Simulation summary

* bare TiN(100) surface, reaction [C4H3S]* + MoO2Cl2 → Cl* + [C4H3S]MoO2Cl* at a full inhibitor layer of thiophene (bound by thiophene → C4H3S* + ½ H2; 3.9 per nm²), supercell area 1.78 nm², p_gas = 10 Pa: transition-state theory on rev-vdW-DF2//r²SCAN+rVV10 (remark: not checked against measurements; its electronic state is in doubt; with estimated vibrations) log10 of the forward rate per site in s⁻¹, ignoring the reverse reaction (400 °C) 4.2
* bare Ru(0001) surface, reaction HfCl4 → HfCl3* + Cl* at a full inhibitor layer of C6H6 (bound by C6H6 → C6H6*; 2.5 per nm²), less one molecule per cell,, supercell area 1.57 nm², p_gas = 10 Pa: transition-state theory on rev-vdW-DF2//r²SCAN+rVV10 (remark: not checked against measurements; no saddle was found; the inhibitors move aside, over an unknown barrier; the products lie above the transition state; with estimated vibrations) log10 of the forward rate per site in s⁻¹, ignoring the reverse reaction (250 °C) 4.1
* a-Al2O3 with a surface OH coverage of 7.2 per nm², reaction O-H* + IiPr → O* and (IiPr·H)* (IiPr = 1,3-diisopropylimidazol-2-ylidene), supercell area 2.22 nm², p_gas = 10 Pa: transition-state theory on HSE06-D3(BJ)//r²SCAN+rVV10 (remark: r2SCAN+rVV10 missed its lab check on sticking probabilities; no saddle was found; one patch of a glass that a learned potential made; the path is probably at a poor site; the slab has a lower form) log10 of the forward rate per site in s⁻¹, ignoring the reverse reaction (250 °C) 4.3
* bare Mo(110) surface, reaction MoO2Cl2 → MoO2Cl* + Cl* at a full inhibitor layer of (dimethylamino)trimethylsilane (bound by SiMe3(NMe2) → SiC5H14N* + ½ H2; 2.0 per nm²), less one molecule per cell,, supercell area 1.54 nm², p_gas = 10 Pa: transition-state theory on r²SCAN+rVV10 (remark: not checked against measurements; with estimated vibrations) log10 of the forward rate per site in s⁻¹, ignoring the reverse reaction (400 °C) 4.2
* bare W(110) surface, reaction HfCp2Cl2 → Hf(C5H5)2Cl* + Cl* (HfCp2Cl2 = dichlorobis(cyclopentadienyl)hafnium) at a full inhibitor layer of (dimethylamino)trimethylsilane (bound by SiMe3(NMe2) → SiC5H14N* + ½ H2; 2.0 per nm²), less one molecule per cell,, supercell area 1.48 nm², p_gas = 10 Pa: transition-state theory on r²SCAN+rVV10 (remark: not checked against measurements; with estimated vibrations) log10 of the forward rate per site in s⁻¹, ignoring the reverse reaction (250 °C) 4.1
* β-Si3N4(0001) with 6.0 OH and 6.0 NH per nm², reaction O-H* + Mo(C6H6)2 → O-Mo(C6H6)(C6H6·H)*, 1.50 nm² cell, gas at 10 Pa: transition-state theory on HSE06-D3(BJ)//r²SCAN+rVV10 (remark: r2SCAN+rVV10 missed its lab check on sticking probabilities; a lower path may exist; a structure isn't fully relaxed; the slab has a lower form) log10 of the forward rate per site in s⁻¹, ignoring the reverse reaction (250 °C) -9.6